Computed values

At the binary-encounter-Bethe (BEB) theory on G0W0 levels//ωB97X-D3(BJ) level, gaseous CrO2(NMe2)2 (name: bis(dimethylamido)dioxochromium) (remark: not checked against measurements) shows a maximum total EI cross section of 23.6 Å² and an incident electron energy at maximum ionization cross section of 82 eV.
According to binary-encounter-Bethe (BEB) theory on G0W0 levels//ωB97X-D3(BJ), gaseous ZnI2 (name: zinc diiodide) (remark: this method missed its lab check) has a maximum total EI cross section of 13.6 Å².
At the binary-encounter-Bethe (BEB) theory on Hartree-Fock orbitals with an ωB97M-V threshold level, gaseous Sc(NH2)(OiPr)2 (name: amidodiisopropoxoscandium) (remark: not checked against measurements) shows a maximum total EI cross section of 24.6 Å² and an incident electron energy at maximum ionization cross section of 80 eV.
According to binary-encounter-Bethe (BEB) theory on Hartree-Fock orbitals with an ωB97M-V threshold, gaseous SnCl2I2 (name: dichlorodiiodotin) (remark: this method missed its lab check) has a maximum total EI cross section of 18.8 Å².
At the binary-encounter-Bethe (BEB) theory on G0W0 levels//ωB97X-D3(BJ) level, gaseous GaH3(C2H4) (name: (ethylene)trihydridogallium) (remark: this method missed its lab check) shows a maximum total EI cross section of 9.96 Å².
According to binary-encounter-Bethe (BEB) theory on Hartree-Fock orbitals with an ωB97M-V threshold, gaseous BH3(PH3) (name: trihydrido(phosphine)boron) (remark: this method missed its lab check) has a maximum total EI cross section of 8.20 Å².
At the binary-encounter-Bethe (BEB) theory on G0W0 levels//ωB97X-D3(BJ) level, gaseous ZnH(NiPr2) (name: (diisopropylamido)hydridozinc) (remark: this method missed its lab check) shows a maximum total EI cross section of 23.1 Å².
According to binary-encounter-Bethe (BEB) theory on G0W0 levels//ωB97X-D3(BJ), gaseous AlMe2(OSiMe3) (name: dimethyl(trimethylsiloxo)aluminium) (remark: this method missed its lab check) has a maximum total EI cross section of 24.2 Å².
At the binary-encounter-Bethe (BEB) theory on Hartree-Fock orbitals with an ωB97M-V threshold level, gaseous SnHMe3 (name: hydridotrimethyltin) (remark: this method missed its lab check) shows a maximum total EI cross section of 13.6 Å².
At the binary-encounter-Bethe (BEB) theory on Hartree-Fock orbitals with an ωB97M-V threshold level, gaseous ZnCl(OAc) (name: (acetato)chlorozinc) (remark: this method missed its lab check) shows a maximum total EI cross section of 12.0 Å².
At the binary-encounter-Bethe (BEB) theory on G0W0 levels//ωB97X-D3(BJ) level, gaseous MoF(NH2) (name: amidofluoromolybdenum) (remark: not checked against measurements) shows a maximum total EI cross section of 9.97 Å² and an incident electron energy at maximum ionization cross section of 80 eV.
According to binary-encounter-Bethe (BEB) theory on Hartree-Fock orbitals with an ωB97M-V threshold, gaseous AsEt3 (name: triethylarsine) (remark: this method missed its lab check) has a maximum total EI cross section of 20.7 Å².
At the binary-encounter-Bethe (BEB) theory on Hartree-Fock orbitals with an ωB97M-V threshold level, gaseous SiMe2(OSiMe3) (name: dimethyl(trimethylsiloxo)silicon) (remark: this method missed its lab check) shows a maximum total EI cross section of 21.8 Å².
At the binary-encounter-Bethe (BEB) theory on Hartree-Fock orbitals with an ωB97M-V threshold level, gaseous Si(NEt2)2 (name: bis(diethylamido)silicon) (remark: this method missed its lab check) shows a maximum total EI cross section of 28.8 Å².
At the binary-encounter-Bethe (BEB) theory on G0W0 levels//ωB97X-D3(BJ) level, gaseous B(SiH3) (name: (silyl)boron) (remark: this method missed its lab check; a structure keeps a stray imaginary mode) shows a maximum total EI cross section of 7.29 Å².
At the binary-encounter-Bethe (BEB) theory on Hartree-Fock orbitals with an ωB97M-V threshold level, gaseous SnF4(NH3) (name: amminetetrafluorotin) (remark: this method missed its lab check) shows a maximum total EI cross section of 9.01 Å².
According to binary-encounter-Bethe (BEB) theory on G0W0 levels//ωB97X-D3(BJ), gaseous BMe2(CH2tBu) (name: dimethyl(neopentyl)borane) (remark: this method missed its lab check) has a maximum total EI cross section of 23.4 Å².
At the binary-encounter-Bethe (BEB) theory on G0W0 levels//ωB97X-D3(BJ) level, gaseous GeCl3(dmp) (name: trichloro(3-dimethylaminopropyl)germane) (remark: this method missed its lab check) shows a maximum total EI cross section of 30.3 Å².
At the binary-encounter-Bethe (BEB) theory on Hartree-Fock orbitals with an ωB97M-V threshold level, gaseous GeCl2(OH) (name: dichloro(hydroxo)germanium) (remark: this method missed its lab check) shows a maximum total EI cross section of 10.5 Å².
At the binary-encounter-Bethe (BEB) theory on G0W0 levels//ωB97X-D3(BJ) level, gaseous MnCp(CO)2(PH3) (name: dicarbonyl(cyclopentadienyl)(phosphine)manganese) (remark: not checked against measurements) shows a maximum total EI cross section of 27.3 Å² and an incident electron energy at maximum ionization cross section of 80 eV.
According to binary-encounter-Bethe (BEB) theory on G0W0 levels//ωB97X-D3(BJ), gaseous RuF3Cl (name: chlorotrifluororuthenium) (remark: not checked against measurements; a ground state's spin is unsure) has a maximum total EI cross section of 11.2 Å² and an incident electron energy at maximum ionization cross section of 98 eV.
At the binary-encounter-Bethe (BEB) theory on Hartree-Fock orbitals with an ωB97M-V threshold level, gaseous GaH2(PH3) (name: dihydrido(phosphine)gallium) (remark: this method missed its lab check) shows a maximum total EI cross section of 9.03 Å².
According to binary-encounter-Bethe (BEB) theory on G0W0 levels//ωB97X-D3(BJ), gaseous Ni(EtCp)2 (name: bis(ethylcyclopentadienyl)nickel) (remark: not checked against measurements) has a maximum total EI cross section of 39.5 Å² and an incident electron energy at maximum ionization cross section of 76 eV.
According to binary-encounter-Bethe (BEB) theory on G0W0 levels//ωB97X-D3(BJ), gaseous OsF2 (name: osmium difluoride) (remark: not checked against measurements) has a maximum total EI cross section of 8.24 Å² and an incident electron energy at maximum ionization cross section of 92 eV.